First-principles data

PET-OMat-S (machine-learned potential) run on Ni₂Pt₂SiGe₃ in Pm, #6 finished: G_Hill = 50.82 GPa, Young's modulus (Voigt–Reuss–Hill average) = 135.7 GPa, Poisson's ratio (Voigt–Reuss–Hill average) = 0.335, aggregate compressional wave velocity VP = 4.433 km/s, polycrystalline transverse sound velocity = 2.206 km/s, Debye characteristic temperature from elastic data = 299.0 K
bond-order (force field) run on WZ GaAs finished: G_Hill = 40.87 GPa, Young's modulus (Voigt–Reuss–Hill average) = 103.8 GPa, energy difference ΔE with respect to the zincblende phase = 0.00 meV per atom, Poisson's ratio (Voigt–Reuss–Hill average) = 0.270, theoretical Vickers hardness (Hv, empirical model) = 6.171 GPa, aggregate compressional wave velocity VP = 4.952 km/s [experiment: GaAs (F-43m): shear modulus = 48.7 GPa, Young's modulus = 116 GPa, Poisson's ratio = 0.24, longitudinal speed of sound = 5.24 km/s; GaAs (phase not stated): Knoop hardness = 750 kgf/mm² (single crystal, 25 g indentation load)]
MACE-MPA-0 (machine-learned potential) run on Hf3Al5 in Pmmm finished: G_Hill = 73.99 GPa, Young's modulus (Voigt–Reuss–Hill average) = 183.9 GPa, Poisson's ratio (Voigt–Reuss–Hill average) = 0.243, aggregate compressional wave velocity VP = 5.294 km/s, polycrystalline transverse sound velocity = 3.084 km/s, Debye characteristic temperature from elastic data = 389.4 K
SevenNet-0 (machine-learned potential) run on MoNi in P6̄m2, #187 (remark: doubtful: the cell is unstable against strain in DFT) finished: G_Hill = 18.92 GPa, Young's modulus (Voigt–Reuss–Hill average) = 55.26 GPa, C11 = 249.8 GPa, C12 = 247.0 GPa, C13 = 185.3 GPa, C33 = 374.4 GPa
PET-OMAD-S (machine-learned potential) run on cubic perovskite SrTaO3 in Pm-3m finished: G_Hill = 73.83 GPa, Young's modulus (Voigt–Reuss–Hill average) = 195.9 GPa, C11 = 395.4 GPa, C12 = 85.13 GPa, C44 = 42.62 GPa, Poisson's ratio (Voigt–Reuss–Hill average) = 0.327
CHGNet 0.3.0 (machine-learned potential) run on infinite-layer CuCaO₂ finished: G_Hill = 45.97 GPa, Young's modulus (Voigt–Reuss–Hill average) = 120.0 GPa, C11 = 246.6 GPa, C12 = 124.8 GPa, C13 = 34.66 GPa, C33 = 131.3 GPa
MACE-MPA-0 (machine-learned potential) run on Mg3HgO4 in Cm finished: G_Hill = 32.69 GPa, Young's modulus (Voigt–Reuss–Hill average) = 87.88 GPa, Poisson's ratio (Voigt–Reuss–Hill average) = 0.344, aggregate compressional wave velocity VP = 5.154 km/s, polycrystalline transverse sound velocity = 2.512 km/s, Debye characteristic temperature from elastic data = 352.7 K
SevenNet-0 (machine-learned potential) run on CoIrRu2CuAl5 in Pm finished: G_Hill = 50.86 GPa, Young's modulus (Voigt–Reuss–Hill average) = 139.2 GPa, Poisson's ratio (Voigt–Reuss–Hill average) = 0.369, aggregate compressional wave velocity VP = 5.449 km/s, polycrystalline transverse sound velocity = 2.484 km/s, Debye characteristic temperature from elastic data = 353.4 K
PET-OMat-S (machine-learned potential) run on Co₂RuNb in P4/mmm, #123 finished: G_Hill = 114.4 GPa, Young's modulus (Voigt–Reuss–Hill average) = 293.3 GPa, C11 = 324.1 GPa, C12 = 202.1 GPa, C13 = 160.2 GPa, C33 = 327.2 GPa
MACE-MPA-0 (machine-learned potential) run on antiperovskite PbSr₃O in Pm3̄m, #221 finished: G_Hill = 33.67 GPa, Young's modulus (Voigt–Reuss–Hill average) = 80.71 GPa, C11 = 81.31 GPa, C12 = 26.30 GPa, C44 = 38.53 GPa, Poisson's ratio (Voigt–Reuss–Hill average) = 0.199
PET-OMat-S (machine-learned potential) run on PtCsRbI₆ in F4̄3m, #216 finished: G_Hill = 4.17 GPa, Young's modulus (Voigt–Reuss–Hill average) = 10.85 GPa, C11 = 12.72 GPa, C12 = 7.36 GPa, C44 = 5.60 GPa, Poisson's ratio (Voigt–Reuss–Hill average) = 0.302
MACE-MPA-0 (machine-learned potential) run on AlGaIn₂O₆ in R3, #146 finished: G_Hill = 81.32 GPa, Young's modulus (Voigt–Reuss–Hill average) = 210.1 GPa, C11 = 320.3 GPa, C12 = 146.1 GPa, C13 = 91.98 GPa, C33 = 241.4 GPa
PET-OMAD-S (machine-learned potential) run on WIr₂TaO₈ in Cmm2, #35 (remark: doubtful: it relaxed to a cell whose proportions differ from the given one's by over 8%) finished: G_Hill = 93.26 GPa, Young's modulus (Voigt–Reuss–Hill average) = 250.3 GPa, Poisson's ratio (Voigt–Reuss–Hill average) = 0.342, aggregate compressional wave velocity VP = 5.966 km/s, polycrystalline transverse sound velocity = 2.922 km/s, Debye characteristic temperature from elastic data = 437.8 K
SevenNet-0 (machine-learned potential) run on Al₃BiO₆ in R3, #146 finished: G_Hill = 83.93 GPa, Young's modulus (Voigt–Reuss–Hill average) = 214.2 GPa, C11 = 318.1 GPa, C12 = 129.6 GPa, C13 = 75.27 GPa, C33 = 257.6 GPa
PBE+D3(BJ) run on Sb₂S₃ in R3̄m, #166 finished: G_Hill = 25.42 GPa, Young's modulus (Voigt–Reuss–Hill average) = 62.49 GPa, C11 = 101.3 GPa, C12 = 28.48 GPa, C13 = 20.56 GPa
MACE-MPA-0 (machine-learned potential) run on Fe in Fm-3m finished: G_Hill = 75.62 GPa, Young's modulus (Voigt–Reuss–Hill average) = 162.4 GPa, C11 = 113.9 GPa, C12 = 38.38 GPa, C44 = 120.0 GPa, Poisson's ratio (Voigt–Reuss–Hill average) = 0.074 [experiment: Fe (Im-3m): shear modulus = 82 GPa (polycrystal, electrolytic), Young's modulus = 207 GPa (annealed); Fe (α, bcc, Im-3m): Poisson's ratio = 0.29]